Calculated properties

Calculations on the gas-phase reaction Hf(CH3)2Cp2 + Si(OH)(NH2)3 → Hf(OSi(NH2)3)(CH3)Cp2 + CH4 (second reactant: a molecular model of a silanol on nitride; surface modeled: silicon nitride) with r2SCAN-D4//ωB97X-D3(BJ) (remark: not checked against measurements) yield a reaction enthalpy at 298 K of -195.6 kJ/mol.